crystal & symmetry & functional & remark & hole mass (harmonic mean over directions) [m_e] \\
\hline
Cd$_{3}$HgZn$_{2}$Te$_{6}$ & #156 & r2SCAN+D3(BJ) & - & 0.211 \\
Mg$_{6}$S$_{5}$Se & #12 & LAK & - & 0.553 \\
Ca2PdO4 & Cmmm & DFT (PBEsol) & doubtful & 1.834 \\
SrSnN$_{2}$O$_{8}$ & #12 & DFT (r2SCAN) & doubtful & 2.142 \\